DFT results

Within hybrid DFT (HSE06), Mg2Hg4S2TeSe3 (Cm) (remark: doubtful: it includes the strain energy of another functional's geometry) is found to have an energy of mixing from MgHg2STe2 and MgHg2SSe2 in the P3m1 structure of -2.724 meV/atom.